compound  symmetry  system  theory  DOS within ~0.2 eV of E_F [states/eV per atom]  strain energy [meV/atom]  σ_uniaxial (tensile > 0) [GPa]
YRe₂SiC  #63  +1.5% uniaxial strain along [001]  r2SCAN meta-GGA  0.453  2.472  3.333